DFT results

1. Ag5 Au1(110) surface (space group P4/mmm), slab thickness = 6.1 Å: r²SCAN surface energy 1.0 J/m2